Simulation summary

| compound | space group | system | functional | lowest optical phonon at the zone centre (negative if imaginary) [cm⁻¹] |
|---|---|---|---|---|
| Sn3ZrS8 | #166 | (0001)-plane biaxial strain: +1.5%, cell clamped out of plane | GGA-PBE | -27.31 |
| Al2PSb | #160 | external pressure of 2 GPa | LAK | 88.44 |
| ZrMg2GeO6 | #146 | - | MACE-MPA-0 (machine-learned potential) | 200.4 |
| MoS2 | - | two-dimensional (2D) nanosheet, both in-plane lattice constants changed by +2.4% | PET-OMat-S (machine-learned potential) | 265.5 |
| CdCaCl4 | - | two-dimensional (2D) nanosheet, uniaxially strained in-plane by -1.5%, normal to a shortest lattice vector | GGA-PBE | 53.30 |
| Re2S3Se | #156 | - | PBE+D3(BJ) | 29.04 |
| AlGaInN3 | #44 | - | PET-OMat-S (machine-learned potential) | 128.8 |
| half-Heusler BiNiSc | - | - | SevenNet-l3i5 (machine-learned potential) | 154.2 |